Calculations on an H atom (of a hydroxyl; nearest O at 0.976 and 1.85 Å; its O has In at 2.31 Å (which has 4 O), In at 2.40 Å (6 O), In at 2.46 Å (7 O), In at 2.57 Å (6 O)) at interstitial H (charge -1; as a hydroxyl; nearest metals Zn at 2.3 Å, In at 2.5 Å, In at 2.6 Å, In at 2.7 Å and In at 2.9 Å) in a-InGaZnO₄ (cooling rate 270 K/ps) with LAK on r2SCAN geometries (remark: such values missed their lab check, which had only other elements; a learned potential made the glass; metals trap two of the electrons, and in HSE06 such forms are almost never as stable as charge +1) yield a ²H quadrupole coupling constant C_Q of 0.262 MHz and an asymmetry parameter η of the electric field gradient tensor of 0.02.